Simulation summary

Q: What does r2SCAN+rVV10 give for NaInTe2 (sodium indium telluride) (I4/mcm) (remark: elastically unstable)?
A: The elastic stiffness C11 is 26.8 GPa, the elastic stiffness C12 is 30.0 GPa, the elastic stiffness C13 is 10.2 GPa, the elastic stiffness C33 is 73.1 GPa, the elastic stiffness C44 is 10.2 GPa and the elastic stiffness C66 is 13.5 GPa.